Computed values

Crystal & Symmetry & System & Method & Remark & Result \\
\hline
Nb₃CN₂ & P2₁, no. 4 & - & v2-sregTM & - & DOS within ~0.4 eV of E_F 0.349 states/eV per atom \\
In4Ga3AlP8 & Pm & neutral In vacancy (site 1 of 4), 32-atom cell & MS-PBEl & - & largest atomic spin magnetic moment 0.334 μB \\
RbAgCl3 & C2/c & - & DFT-r2SCAN & - & bulk modulus B_0 15 GPa \\
(101̄0)-oriented PtAgBi₂ surface & P3̄m1, no. 164 & 11.5 Å film & DFT (LDA) & - & calculated E_g 0.00 eV \\
LaTaN₂O & Pmc2₁, no. 26 & neutral missing N atom (5-fold site), 40-atom cell, from the pure elements & DFT-r2SCAN & - & defect formation enthalpy ΔH_f 3.80 eV \\
AuSnAs & - & (112̄0)-oriented slab, about 8 Å thick (on the ordered crystal's own axes), with Hg for the outermost Au & DFT-HSE06 & - & work function Φ 4.13 eV \\
SrFe₂PAs & I4mm, no. 107 & - & SCAN+rVV10 & - & DOS within ~0.4 eV of E_F 0.589 states/eV per atom \\
(010)-oriented Y₆GeTe₃Se₂ surface & C2/m, no. 12 & 6.2 Å film & DFT-PBEsol & - & γ_surf 0.88 J/m² \\
RuIr₃Co₃ & P6₃/m, no. 176 & neutral missing Ir atom, 28-atom cell & DFT-PBEsol & - & DOS within ~0.4 eV of E_F 1.378 states/eV per atom; near-E_F spin polarization 3.22 %; largest atomic spin magnetic moment 1.214 μB \\
Ru₄Co₅ & I4/mmm, no. 139 & - & TM & doubtful & DOS within ~0.4 eV of E_F 1.308 states/eV per atom; near-E_F spin polarization -4.85 %; largest atomic spin magnetic moment 0.932 μB \\
HfSeHBr & R3m, no. 160 & - & DFT (LDA) & - & electron band mass 0.58 m0 \\
(101)-oriented scheelite-type lutetium orthovanadate surface & - & 9.0 Å film & AM05 & doubtful: it includes the strain energy of another functional's geometry & γ_surf 0.98 J/m² \\
Hg₂Zn₄SeTe₅ & P3m1, no. 156 & neutral missing Te atom (site 2 of 5), 48-atom cell, from the pure elements & DFT-r2SCAN & - & defect formation enthalpy ΔH_f 1.56 eV \\
La₂Mn₃RhP₄ & P4̄m2, no. 115 & neutral missing P atom (next to 4 Mn), 30-atom cell, from the pure elements & MACE-MPA-0 (machine-learned potential) & - & defect formation enthalpy ΔH_f 3.33 eV \\
Na₃CrH₆ & R3̄, no. 148 & substitutional Mn impurity at the Cr site, 1 in 7 & DD-RSH-CAM & - & calculated E_gap (HOMO-LUMO) 5.979 eV; net spin magnetization integrated over the cell 20 μB; largest atomic spin magnetic moment 3.146 μB \\
MoVSe4 & Pmma & neutral Se-on-V antisite, 24-atom cell & TM & doubtful & net spin magnetization integrated over the cell 1.919 μB \\